Calculations on Ir-site Ni in A15 V<sub>3</sub>Ir (doped with 12.5% nickel) with r2SCAN meta-GGA yield a mean density of states in a window of roughly ±0.4 eV centred on E<sub>F</sub> of 0.789 states/eV per atom.
With DFT (PBEsol), we obtain for a neutral missing Ta atom in TaNbN<sub>2</sub> (tantalum niobium nitride) (P-6m2) (simulation box of 32 atoms) a mean density of states in a window of roughly ±0.4 eV centred on E<sub>F</sub> of 0.247 states/eV per atom.
With PBE+D3(BJ), we obtain for NbWSn<sub>2</sub>S<sub>8</sub> (niobium tungsten tin sulfide) (Cm) a mean density of states in a window of roughly ±0.4 eV centred on E<sub>F</sub> of 0.366 states/eV per atom.
With DFT (PBEsol), we obtain for C-site P (site 2 of 3) in Mo<sub>6</sub>C<sub>5</sub> (molybdenum carbide) (C2/m) (1 out of 15) a mean density of states in a window of roughly ±0.4 eV centred on E<sub>F</sub> of 0.581 states/eV per atom.